crystal, symmetry, functional, result
monoclinic Ag2 Cr1 F8, P21/c, DFT (r2SCAN), D_calc 4.10 g cm⁻³; formation energy ΔE_cp relative to the most competing phases 29 meV/atom; E_coh 3.43 eV/atom
Ba2CaSeO6, Fm-3m, DFT (r2SCAN), D_calc 5.89 g cm⁻³; formation energy ΔE_cp relative to the most competing phases -58 meV/atom; E_coh 4.95 eV/atom
tetragonal F48 Hf7 Sn8 V1, I4/mmm, r²SCAN0, D_calc 3.97 g cm⁻³; formation energy ΔE_cp relative to the most competing phases 100 meV/atom
tetragonal Ge5 Ru3 Sm2, P4/mnc, DFT (r2SCAN), D_calc 9.10 g cm⁻³; formation energy ΔE_cp relative to the most competing phases 6 meV/atom; electronic density of states at the Fermi level N(E_F) 0.29 per eV per atom